HfSn3S8 in Pm, neutral Sn vacancy (site 1 of 3), 24-atom cell, from the pure elements / r2SCAN+D3(BJ) / defect formation enthalpy ΔHf 4.7 eV
V4CrCo in P4/mmm, neutral O interstitial, 24-atom cell, from the pure elements / DFT (r2SCAN) / defect formation enthalpy ΔHf -2.6 eV
Y5SnTe4 in I4/m, neutral H interstitial, 30-atom cell, from the pure elements / DFT-LDA (remark: doubtful: it includes the strain energy of another functional's geometry) / defect formation enthalpy ΔHf 0.0 eV
TiTa2NbCo8 in Pmm2, neutral Co vacancy (site 1 of 4), 24-atom cell, from the pure elements / r2SCAN+rVV10 (remark: doubtful: it includes the strain energy of another functional's geometry) / defect formation enthalpy ΔHf 2.4 eV
TeP2O6F2 in P-3, neutral O interstitial, 33-atom cell, from the pure elements / rev-vdW-DF2 / defect formation enthalpy ΔHf 1.3 eV
titanium gallium carbide Ti₃GaC in Cmmm, Gaᵢ⁰ defect, 30-atom supercell, elemental reference states / hybrid DFT (HSE06) (remark: doubtful: it includes the strain energy of another functional's geometry) / defect formation enthalpy ΔHf 1.4 eV
lithium vanadium fluoride LiVF₆ in C2/m, Va_F⁰ defect (site 1 of 2), 32-atom supercell, elemental reference states / hybrid DFT (HSE06) (remark: doubtful: it includes the strain energy of another functional's geometry) / defect formation enthalpy ΔHf 2.2 eV
Ba₂CuSn₃ intermetallic in Fmmm, Va_Ba⁰ defect (next to 4 Cu and 8 Sn), 24-atom supercell, elemental reference states / optB88-vdW (remark: doubtful: it includes the strain energy of another functional's geometry) / defect formation enthalpy ΔHf 3.5 eV
calcium nickel indium antimonide Ca₂Ni₄InSb₃ in P-4m2, Va_Ca⁰ defect, 30-atom supercell, elemental reference states / DFT (r2SCAN) / defect formation enthalpy ΔHf 3.3 eV
rubidium telluride Rb₂Te₅ in C2/m, Va_Te⁰ defect (3-fold site), supercell of 28 atoms, under rubidium-rich conditions / DFT (r2SCAN) / defect formation enthalpy ΔHf -0.3 eV
SrNi₂Si₂N in I4/mmm, Va_N⁰ defect, 30-atom supercell, elemental reference states / DFT (PBEsol) / defect formation enthalpy ΔHf 2.6 eV
hafnium nickel silicide HfNi₆Si₄ in P-6m2, Ni_Si⁰ defect (9-fold site), 33-atom supercell, elemental reference states / DFT (r2SCAN) / defect formation enthalpy ΔHf 3.0 eV
tantalum niobium tungsten carbide TaNbW₂C₃ in R3m, W_Nb⁰ defect, 28-atom supercell, elemental reference states / r2SCAN+SOC (remark: doubtful: it includes the strain energy of another functional's geometry) / defect formation enthalpy ΔHf 1.1 eV
hafnium zirconium sulfide HfZrS₄, Va_Hf⁰ defect in a sheet, 24-atom supercell, elemental reference states / PET-OMat-S (machine-learned potential) / defect formation enthalpy ΔHf 7.1 eV
gallium aluminum phosphide GaAl₇P₈ in P-42m, Va_P⁰ defect (next to 3 Al and 1 Ga), 64-atom supercell, elemental reference states / DFT (PBEsol) / defect formation enthalpy ΔHf 4.0 eV
Ta₂Nb₅ intermetallic in C2/m, Va_Ta⁰ defect, supercell of 28 atoms, under niobium-rich conditions / r2SCAN+SOC (remark: doubtful: it includes the strain energy of another functional's geometry) / defect formation enthalpy ΔHf 3.1 eV